| Crystal | Space group | System | Functional | Remark | Substitutional energy [eV] |
|---|---|---|---|---|---|
| TaMoS₄ | P6̄m2 | substitutional Te on the S site (next to 3 Ta), site fraction 1/16 | rev-vdW-DF2 | - | 1.62 |
| Au₂CuSn₃ | P3̄m1 | substitutional Pb on the Sn site (site 1 of 3), site fraction 1/18 | PBE | doubtful: it includes the strain energy of another functional's geometry | 0.24 |
| SrInAl₂As | P3m1 | substitutional P on the As site, site fraction 1/6 | optB86b-vdW | doubtful: it includes the strain energy of another functional's geometry | -0.04 |
| HfWO₄ | Cmmm | substitutional Si on the W site, site fraction 1/4 | r²SCAN | doubtful: it includes the strain energy of another functional's geometry | -3.37 |
| LiCrO2 | C2/m | N substituting for O, 1 in 16 | PBE | - | 3.46 |
| Si4GeC3 | P-43m | H substituting for C, 1 in 12 | PBEsol | - | -1.27 |
| TiNb₂TaC₄ | P2/m | substitutional Hf on the Ta site, site fraction 1/4 | PBEsol | - | -0.49 |
| CuBrI | P-4m2 | Se substituting for Br, 1 in 8 | PBE | doubtful: it includes the strain energy of another functional's geometry | 1.36 |